{"compound": "Cd₄SnSe₅ (100) surface", "space_group": "I4/mmm", "system": "6.0 Å slab", "method": "r2SCAN+rVV10", "calculated bandgap energy [eV]": 0.0}
{"compound": "Sc₂SiGeO₇", "space_group": "Imma", "method": "OFR2", "threshold energy for strong absorption (10 per micrometer) [eV]": 4.735, "spectral reflectance at 589 nm [%]": 14.05, "refractive index at a wavelength of 589 nm": 2.199, "optical extinction coefficient at a wavelength of 589 nm": 0.000, "refractive index at a wavelength of 193 nm": 2.409, "optical extinction coefficient at a wavelength of 193 nm": 1.123}
{"compound": "Ir₇NiSnGe₃", "space_group": "Cm", "method": "GGA-PBEsol", "electronic density of states near the Fermi level (within about 0.4 eV) [states/eV per atom]": 0.626, "mixing energy relative to Ir₇NiGe₄ and Ir₇NiSn₄ in the C2/m structure [meV/atom]": 16.70}
{"compound": "LaYO3", "space_group": "P-6m2", "system": "Cl substituting for O, 1 in 18", "method": "r²SCAN", "lattice parameter a [Å]": 6.276, "lattice parameter c [Å]": 3.172, "⟨d_NN⟩ (dopant site, 4-fold coordination) [Å]": 2.691, "volume change per atom [%]": 3.397}
{"compound": "In₂CrAlO₆", "space_group": "R3", "method": "DD-RSH-CAM", "highest spin moment of any atom [μ_B]": 2.658}
{"compound": "ZrW₂MoSe₃S₅", "space_group": "Pm", "method": "PBEsol+DMFT", "maximum dynamically screened moment of a d shell in the paramagnetic state [μ_B]": 0.053, "largest unscreened (instantaneous) d-shell local moment [μ_B]": 1.742, "ratio of the quasiparticle effective mass to the band mass": 1.006}
{"compound": "La2Si2O7", "space_group": "C2/m", "system": "(110) surface, 17.0 Å film", "method": "GGA-PBEsol", "specific surface energy [J/m^2]": 0.8}
{"compound": "PtSbAs", "space_group": "P2₁/c", "method": "r²SCAN", "shortest interatomic contact [Å]": 2.516}
{"compound": "orthorhombic gersdorffite (nickel sulfarsenide)", "method": "GGA-PBEsol", "remark": "without LO-TO splitting", "highest Γ-point phonon frequency [cm^-1]": 346}
{"compound": "LiInI₄O₁₂", "space_group": "P1̄", "system": "freestanding sheet, 1 ML", "method": "r2SCAN+D3(BJ)-ATM", "E_vac − E_VBM [eV]": 7.3}
{"compound": "LaAg₃Zn₂", "space_group": "P6/mmm", "system": "Va_{Zn}×, supercell size: 36 atoms", "method": "GGA-PBEsol", "electronic density of states near the Fermi level (within about 0.4 eV) [states/eV per atom]": 0.598}
{"compound": "Ni₃Pt₅Si₈Ge₈", "space_group": "I4/mmm", "method": "MACE-MPA-0 (machine-learned potential)", "cell volume per atom [A^3/atom]": 17}
{"compound": "dinickel boride (Ni₂B)", "space_group": "Fm3̄m", "system": "(111) surface plane, 8.3 Å slab", "method": "vdW-DF2", "remark": "doubtful: it includes the strain energy of another functional's geometry", "specific surface energy [J/m^2]": 1.4}
{"compound": "PdAu₃Cu₂Sn₈", "space_group": "Pm", "method": "r²SCAN", "ρ_calc [g cm⁻³]": 9.476, "mean NN distance [Å]": 2.691, "lattice parameter c [Å]": 9.494, "interaxial angle β in the conventional cell [deg]": 105.2, "average nearest-neighbor distance around Pd (CN = 8) [Å]": 2.772, "average nearest-neighbor distance around Au (CN = 8) [Å]": 2.844}
{"compound": "InAlO₃ (112̄0) surface", "space_group": "R3c", "system": "5.1 Å slab", "method": "HISS", "remark": "doubtful: it includes the strain energy of another functional's geometry", "specific surface energy [J/m^2]": 1.4}
{"compound": "Fe₁₃Si₂", "space_group": "C2/m", "method": "SevenNet-l3i5 (machine-learned potential)", "cell volume per atom [A^3/atom]": 11}
{"compound": "LiZrSe₂", "space_group": "P3̄m1", "method": "r²SCAN", "cell volume per atom [A^3/atom]": 20}
{"compound": "NpAl₂", "space_group": "Fd3̄m", "system": "Ta_{Np}, 1 out of 8", "method": "GGA-PBEsol", "electronic density of states near the Fermi level (within about 0.4 eV) [states/eV per atom]": 1.748, "DOS spin polarization near E_F [%]": 64.35, "total spin moment m_s of the cell [μ_B]": 28.73, "highest spin moment of any atom [μ_B]": 3.762}
{"compound": "indium(III) antimonide-IV", "space_group": "Cmcm", "method": "r2SCAN+rVV10", "calculated bandgap energy [eV]": 0.0, "observed": "InSb (ZnS type, F-43m): band gap 0.17 eV (298 K)"}
{"compound": "ZnCu", "space_group": "Fd3̄m", "method": "optPBE-vdW", "electronic density of states near the Fermi level (within about 0.4 eV) [states/eV per atom]": 0.277}
{"compound": "BiSbTe₃", "space_group": "R3m", "system": "freestanding sheet, 1 ML", "method": "HSE", "remark": "doubtful", "E_vac − E_VBM [eV]": 5.4}
{"compound": "NbPd₂", "system": "slab cut parallel to the (010) plane, ~10 Å thick, outermost Pd replaced by Pt", "method": "HSE", "calculated bandgap energy [eV]": 0.0}
{"compound": "BeTl₂GeTe₄", "space_group": "I4̄2m", "method": "DFT-LDA", "harmonic mean of the directional hole effective masses [m_0]": 0.546}
{"compound": "Pb₅S₂SeTe₂ (010) surface", "space_group": "Imm2", "system": "6.2 Å slab", "method": "HSE", "specific surface energy [J/m^2]": 0.1}